Computed values

According to PBEsol at r²SCAN's lattice, the V(C)-Hᵢ associate in zinc blende SiC (3C polytype, charge 0, C2v symmetry) has a ⟨d(H–Si)⟩ over 2 Si neighbors of the defect H of 1.642 Å.
At the HSE06 ΔSCF on r²SCAN geometries level, an O atom (neighbours Zn at 1.95 Å (which has 4 O), Zn at 1.98 Å (4 O), In at 2.04 Å (5 O), Zn at 2.06 Å (4 O); 3.08 Å from the defect) at an O vacancy with one H 3.9 Å away (charge -1; as H on metal; the missing O was bonded to 1 In and 3 Zn; the metals nearest to the vacant site are In at 1.7 Å, Zn at 1.8 Å, In at 2.4 Å, In at 2.5 Å and Zn at 3.2 Å) in indium zinc oxide (amorphous, 1 In per 2 Zn) (remark: not checked against measurements; a learned potential made the glass; it may ionize in a larger cell; metals trap two of the electrons, and in HSE06 such forms are almost never as stable as charge +1; includes a lasting rearrangement of the glass; without the cell's charged background, about 0.2 eV higher per unit of positive charge) shows an O 1s XPS binding energy shift vs. the mean over O atoms in the defect-free film of -0.12 eV.
According to PBEsol, the band of the symmetric C-H stretch of CH2 bonded to two C (mixed with the symmetric C-H stretch of CH3 bonded to C; one mode per cell) at the reacting site after the step O-H* + O-Si(nPr)Cl2* → (O)2Si(nPr)Cl* + HCl (earlier: Si(nPr)Cl3 binds at O-H and loses Cl as HCl) on amorphous SiO2 with 4.1 OH per nm² (1.5 nm² cell) (remark: not checked against measurements; one small patch, and a learned potential made the glass; the product may have lower forms; rough, from few k-points) has an IIR per cell (in-plane, x + y) of 1.5 km/mol.
According to r2SCAN, the Ta(Hf)-Zr(Hf) associate in m-HfO₂ (charge state +1) has a Bader effective charge of an individual O atom at a distance of 3.0 Å from the defect center of -1.35 e, a Bader effective charge of an individual Hf atom at a distance of 3.0 Å from the defect center of 2.66 e, a Bader effective charge of an individual O atom at a distance of 3.1 Å from the defect center of -1.24 e, a mean Bader charge on 2 O atoms at 3.8 Å from the defect centre of -1.29 e, a Bader effective charge of an individual O atom at a distance of 3.9 Å from the defect center of -1.29 e and a Bader effective charge of an individual O atom at a distance of 4.0 Å from the defect center of -1.35 e.
According to PBEsol, the band of the scissor of SH2 bonded to Zn (3 modes per cell) at the reacting site before the step S-H* + HfCl4 → S-HfCl3* + HCl on zincblende ZnS(110) surface with one H₂S adsorbed per surface Zn atom and 1/3 of the molecules dissociated to SH + H (A_cell = 1.2 nm²) (remark: not checked against measurements; rough, from few k-points) has an IIR per cell (in-plane, x + y) of 310 km/mol.
At the DD-PBE0 on HSE06 geometries level, the Ga(Zr)-Nb(Zr) associate in baddeleyite (ZrO₂) (charge +1, spin 1/2, about C1 symmetry, nucleus: Zr with 7 O at 2.04 to 2.27 Å, 2.27 Å from the atom with the most spin) (remark: a lower, rearranged state exists) shows a quadrupolar coupling constant of ⁹¹Zr of -33.9 MHz and a Voronoi spin population of the atom of -0.013 electrons.
At the HSE06 level, Mn on Ga's site next to Sn on Ga's site in wurtzite GaN (P63mc) (net spin 4 μB at charge +1 and 5 μB at charge 0) shows a mass-weighted atomic displacement between the relaxed +1 and 0 charge states of 1.43 amu^½ Å and a maximum atomic displacement between charge states +1 and 0 of 0.16 Å.
According to r²SCAN+rVV10, the short-circuited W(110)/Pca2_1-ZrO₂(001)/W(110) heterostructure (thickness 10 cation planes, electrode bcc W matched to the film lattice, ideal abrupt monodomain model, polarization measured from the cubic fluorite reference, numbering starts at the interface that P points away from) (remark: not checked against measurements) has an out-of-plane polar shift between the cation and anion sublattices at cation layer 8 of 0.31 Å and an out-of-plane polar shift between the cation and anion sublattices at cation layer 9 of 0.31 Å.
According to r2SCAN, calcium diffusing interstitially in rhombohedral AlLaO₃ (R3̄c, #167) (path: the lowest for long-range travel along one line, charge +2) (remark: an unconfirmed saddle; not checked against measurements) has an activation energy for migration of 1.41 eV.
At the HSE06 on r²SCAN geometries level, a Zn atom (bonded to 3 O and 1 H; to 4 O without the defect; 1.84 Å from the defect) at an O vacancy holding one H (charge +1; as H on metal; the missing O was bonded to 2 Ga and 1 Zn; nearest metals Zn at 1.9 Å, Ga at 2.0 Å, Ga at 2.5 Å, Ga at 3.1 Å and Ga at 3.2 Å) in gallium zinc oxide (amorphous, 2 Ga per 1 Zn) (remark: such values missed their lab check; a learned potential made the glass) shows a ⁶⁷Zn quadrupolar coupling constant C_Q of 29.7 MHz.
According to LAK on r²SCAN geometries, an O atom (bonded to 3 Ga; to 1 In and 2 Ga without the defect; 1.62 Å from the defect) at interstitial H (charge -1; as a hydroxyl; nearest metals Ga at 2.6 Å, In at 2.7 Å, Ga at 2.8 Å, Ga at 2.9 Å and Ga at 3.2 Å) in indium gallium oxide (amorphous, 1 In per 5 Ga) (remark: such values missed their lab check; a learned potential made the glass; metals trap two of the electrons, and in HSE06 such forms are almost never as stable as charge +1; includes a lasting rearrangement of the glass) has a ¹⁷O QCC (C_Q) of -3.35 MHz.
At the r²SCAN ΔSCF on HSE06 geometries level, a Si atom (bonded to 3 N at 1.71 to 1.79 Å; 1.6 Å from the defect's centre; 4.4 Å into the amorphous Si3N4 from the interface at the Ga face (0001) of GaN) at an N vacancy (charge +1; 3.4 Å into the amorphous Si3N4 from the interface at the Ga face (0001) of GaN) in a stack of GaN capped with Si₃N₄ on its polar surfaces (remark: atoms' shifts narrowly missed their lab check; one small model of the interface; the frozen core made Si's shifts 12% too large in test molecules) shows a Si 2p CLS vs. mean BE inside defect-free a-Si₃N₄ of 0.08 eV.